{"formula": "free pair of neutral potassium and thallium atoms", "case": "lowest electronic state identified", "xc": "scalar-relativistic r²SCAN", "HOMO energy at 2.2 Å [eV]": -2.71, "HOMO energy at 2.4 Å [eV]": -2.62, "HOMO energy at 2.6 Å [eV]": -2.54, "HOMO energy at 2.8 Å [eV]": -2.82, "HOMO energy at 3 Å [eV]": -2.67}
{"formula": "free pair of neutral aluminum and silicon atoms", "case": "lowest electronic state identified", "xc": "scalar-relativistic r²SCAN", "HOMO energy at 0.4 Å [eV]": -4.66, "HOMO energy at 0.45 Å [eV]": -5.56, "HOMO energy at 0.5 Å [eV]": -4.93, "HOMO energy at 0.6 Å [eV]": -6.69, "HOMO energy at 0.7 Å [eV]": -6.91, "HOMO energy at 0.8 Å [eV]": -6.70}
{"formula": "free pair of neutral fluorine and sulfur atoms", "case": "lowest electronic state identified", "xc": "scalar-relativistic r²SCAN", "HOMO energy at 0.1 Å [eV]": -2.76, "HOMO energy at 0.125 Å [eV]": -2.91, "HOMO energy at 0.15 Å [eV]": -3.16, "HOMO energy at 0.2 Å [eV]": -3.68, "HOMO energy at 0.25 Å [eV]": -4.03, "HOMO energy at 0.3 Å [eV]": -4.19}
{"formula": "free pair of neutral cesium and lanthanum atoms", "case": "lowest electronic state identified", "xc": "scalar-relativistic r²SCAN", "HOMO energy at 0.35 Å [eV]": -2.95, "HOMO energy at 0.4 Å [eV]": -2.77, "HOMO energy at 0.45 Å [eV]": -2.40, "HOMO energy at 0.5 Å [eV]": -8.74, "HOMO energy at 0.6 Å [eV]": -6.62, "HOMO energy at 0.7 Å [eV]": -4.64}
{"formula": "free pair of neutral manganese and zinc atoms", "case": "lowest electronic state identified", "xc": "scalar-relativistic r²SCAN", "HOMO energy at 0.25 Å [eV]": -6.66, "HOMO energy at 0.3 Å [eV]": -4.27, "HOMO energy at 0.35 Å [eV]": -4.89, "HOMO energy at 0.4 Å [eV]": -4.34, "HOMO energy at 0.45 Å [eV]": -5.35, "HOMO energy at 0.5 Å [eV]": -4.21}
{"formula": "free pair of neutral strontium and lead atoms", "case": "lowest electronic state identified", "xc": "scalar-relativistic r²SCAN", "HOMO energy at 2.4 Å [eV]": -3.49, "HOMO energy at 2.6 Å [eV]": -3.60, "HOMO energy at 2.8 Å [eV]": -3.71}
{"formula": "an isolated pair of neutral Mg and Pd atoms", "case": "lowest electronic state found", "xc": "scalar-relativistic r²SCAN", "HOMO energy at 1.8 Å [eV]": -4.97, "HOMO energy at 2 Å [eV]": -4.68, "HOMO energy at 2.2 Å [eV]": -4.48}
{"formula": "an isolated pair of neutral Ni and Ta atoms", "case": "lowest electronic state found", "xc": "scalar-relativistic r²SCAN", "HOMO energy at 0.35 Å [eV]": -6.82, "HOMO energy at 0.4 Å [eV]": -6.59, "HOMO energy at 0.45 Å [eV]": -5.54, "HOMO energy at 0.5 Å [eV]": -4.76, "HOMO energy at 0.6 Å [eV]": -4.32, "HOMO energy at 0.7 Å [eV]": -3.86}
{"formula": "free pair of neutral beryllium and carbon atoms", "case": "lowest electronic state identified", "xc": "scalar-relativistic r²SCAN", "HOMO energy at 0.6 Å [eV]": -9.63, "HOMO energy at 0.7 Å [eV]": -8.56, "HOMO energy at 0.8 Å [eV]": -7.49, "HOMO energy at 0.9 Å [eV]": -6.65, "HOMO energy at 1 Å [eV]": -6.08, "HOMO energy at 1.1 Å [eV]": -5.02}
{"formula": "free pair of neutral magnesium and bromine atoms", "case": "lowest electronic state identified", "xc": "scalar-relativistic r²SCAN", "HOMO energy at 2 Å [eV]": -4.64, "HOMO energy at 2.2 Å [eV]": -4.90}
{"formula": "free pair of neutral silicon and zinc atoms", "case": "lowest electronic state identified", "xc": "scalar-relativistic r²SCAN", "HOMO energy at 0.5 Å [eV]": -6.64, "HOMO energy at 0.6 Å [eV]": -6.62, "HOMO energy at 0.7 Å [eV]": -6.66, "HOMO energy at 0.8 Å [eV]": -6.07, "HOMO energy at 0.9 Å [eV]": -5.63, "HOMO energy at 1 Å [eV]": -5.33}
{"formula": "free pair of neutral osmium and bismuth atoms", "case": "lowest electronic state identified", "xc": "scalar-relativistic r²SCAN", "HOMO energy at 1 Å [eV]": -4.28, "HOMO energy at 1.1 Å [eV]": -4.50, "HOMO energy at 1.2 Å [eV]": -4.23, "HOMO energy at 1.3 Å [eV]": -3.89, "HOMO energy at 1.4 Å [eV]": -4.09, "HOMO energy at 1.5 Å [eV]": -4.90}
{"formula": "free pair of neutral sodium and nickel atoms", "case": "lowest electronic state identified", "xc": "scalar-relativistic r²SCAN", "HOMO energy at 0.45 Å [eV]": -4.35, "HOMO energy at 0.5 Å [eV]": -3.98, "HOMO energy at 0.6 Å [eV]": -3.52, "HOMO energy at 0.7 Å [eV]": -3.18, "HOMO energy at 0.8 Å [eV]": -2.73, "HOMO energy at 0.9 Å [eV]": -2.48}
{"formula": "free pair of neutral indium and lead atoms", "case": "lowest electronic state identified", "xc": "scalar-relativistic r²SCAN", "HOMO energy at 2.6 Å [eV]": -4.59}
{"formula": "free pair of neutral magnesium and titanium atoms", "case": "lowest electronic state identified", "xc": "scalar-relativistic r²SCAN", "HOMO energy at 1.6 Å [eV]": -2.91, "HOMO energy at 1.8 Å [eV]": -3.03, "HOMO energy at 2 Å [eV]": -3.37, "HOMO energy at 2.2 Å [eV]": -3.52, "HOMO energy at 2.4 Å [eV]": -3.60, "HOMO energy at 2.6 Å [eV]": -3.45}
{"formula": "free pair of neutral silicon and strontium atoms", "case": "lowest electronic state identified", "xc": "scalar-relativistic r²SCAN", "HOMO energy at 1.8 Å [eV]": -3.26, "HOMO energy at 2 Å [eV]": -3.03, "HOMO energy at 2.2 Å [eV]": -3.16, "HOMO energy at 2.4 Å [eV]": -3.43, "HOMO energy at 2.6 Å [eV]": -3.59}
{"formula": "free pair of neutral nitrogen and scandium atoms", "case": "lowest electronic state identified", "xc": "scalar-relativistic r²SCAN", "HOMO energy at 0.1 Å [eV]": -2.15, "HOMO energy at 0.125 Å [eV]": -4.24, "HOMO energy at 0.15 Å [eV]": -4.36, "HOMO energy at 0.2 Å [eV]": -4.53, "HOMO energy at 0.25 Å [eV]": -4.58, "HOMO energy at 0.3 Å [eV]": -4.58}
{"formula": "free pair of neutral zirconium and silver atoms", "case": "lowest electronic state identified", "xc": "scalar-relativistic r²SCAN", "HOMO energy at 1.3 Å [eV]": -3.75, "HOMO energy at 1.4 Å [eV]": -3.61, "HOMO energy at 1.5 Å [eV]": -3.54, "HOMO energy at 1.6 Å [eV]": -3.46, "HOMO energy at 1.8 Å [eV]": -3.60, "HOMO energy at 2 Å [eV]": -3.60}
{"formula": "free pair of neutral hydrogen and arsenic atoms", "case": "lowest electronic state identified", "xc": "scalar-relativistic r²SCAN", "HOMO energy at 1.2 Å [eV]": -6.25, "HOMO energy at 1.3 Å [eV]": -6.23}
{"formula": "free pair of neutral carbon and mercury atoms", "case": "lowest electronic state identified", "xc": "scalar-relativistic r²SCAN", "HOMO energy at 0.5 Å [eV]": -5.06, "HOMO energy at 0.6 Å [eV]": -5.55, "HOMO energy at 0.7 Å [eV]": -5.23, "HOMO energy at 0.8 Å [eV]": -5.17, "HOMO energy at 0.9 Å [eV]": -5.19, "HOMO energy at 1 Å [eV]": -5.27}
{"formula": "free pair of neutral lithium and argon atoms", "case": "lowest electronic state identified", "xc": "scalar-relativistic r²SCAN", "HOMO energy at 0.6 Å [eV]": -2.72, "HOMO energy at 0.7 Å [eV]": -3.08, "HOMO energy at 0.8 Å [eV]": -3.47, "HOMO energy at 0.9 Å [eV]": -3.39, "HOMO energy at 1 Å [eV]": -3.17, "HOMO energy at 1.1 Å [eV]": -3.00}
{"formula": "an isolated pair of neutral Mn and Hf atoms", "case": "lowest electronic state found", "xc": "scalar-relativistic r²SCAN", "HOMO energy at 0.3 Å [eV]": -5.58, "HOMO energy at 0.35 Å [eV]": -5.70, "HOMO energy at 0.4 Å [eV]": -5.19, "HOMO energy at 0.45 Å [eV]": -3.51, "HOMO energy at 0.5 Å [eV]": -3.68, "HOMO energy at 0.6 Å [eV]": -2.97}
{"formula": "free pair of neutral aluminum and copper atoms", "case": "lowest electronic state identified", "xc": "scalar-relativistic r²SCAN", "HOMO energy at 1.1 Å [eV]": -4.53, "HOMO energy at 1.2 Å [eV]": -4.28, "HOMO energy at 1.3 Å [eV]": -4.10, "HOMO energy at 1.4 Å [eV]": -3.96, "HOMO energy at 1.5 Å [eV]": -4.25, "HOMO energy at 1.6 Å [eV]": -4.32}
{"formula": "free pair of neutral fluorine and neon atoms", "case": "lowest electronic state identified", "xc": "scalar-relativistic r²SCAN", "HOMO energy at 0.07 Å [eV]": -2.15, "HOMO energy at 0.1 Å [eV]": -2.16, "HOMO energy at 0.125 Å [eV]": -1.42, "HOMO energy at 0.15 Å [eV]": -3.48, "HOMO energy at 0.2 Å [eV]": -8.14, "HOMO energy at 0.25 Å [eV]": -7.25}